Computed values

| Formula | Space group | Theory | Average distance d$_{avg}$ from Hf to the 6 nearest atoms [Å] | Average distance d$_{avg}$ from Mo to the 6 nearest atoms [Å] |
|---|---|---|---|---|
| Hf2MoTi2S5Se5 | Cm | r²SCAN+rVV10 | 2.581 | 2.573 |